Computed values

We ran SevenNet-l3i5 (machine-learned potential) on VRu<sub>3</sub> (P6<sub>3</sub>/mmc) and found that its formation enthalpy is -0.13 eV atom⁻¹.